We ran PBEsol on HSE06 geometries on a nitrogen–vacancy defect pair (N_C–V_Si) in 3C-SiC (F-43m, No. 216) (3C polytype, charge 0, spin 3/2, about C3v symmetry, nucleus: C with 3 Si at 1.84 Å, with the most spin, mean of 3 alike) (remark: a state with opposed spins is lower; not HSE06's ground state) and found that its isotropic ¹³C hyperfine coupling constant is 28.8 MHz, its dipolar ¹³C hyperfine coupling constant T (A∥ = a_iso + 2T) is 18.8 MHz and its local spin population from Voronoi analysis is 0.674 electrons.